- PmSe4TbTl2 in P2/m: r2SCAN+rVV10 energy offset between the first and second valence bands 0.89 eV
- barium aluminum tantalate in R-3m: r²SCAN energy offset between the first and second valence bands 0.14 eV
- Cl6GeTl2Zn in R-3: r2SCAN+rVV10 energy offset between the first and second valence bands 1.15 eV
- TaI2Cl2 in Immm: r2SCAN+rVV10 energy offset between the first and second valence bands 0.56 eV